First-principles data

| Formula | Symmetry | Theory | Result |
|---|---|---|---|
| CsTi5O8 | Pm | r²SCAN | density 4.57 g/cm³; energy above competing phases 26 meV/atom; cohesive energy 6.35 eV/atom |
| indium aluminum oxide InAlO₃ | R3m | r²SCAN | volume 10.9 Å³/atom |
| Sb₄As₂Te₂Se | P3̄m1 | r2SCAN+rVV10 | bulk modulus 33 GPa |
| cerium oxide Ce₃O | P6₃22 | r²SCAN | bulk modulus 39 GPa |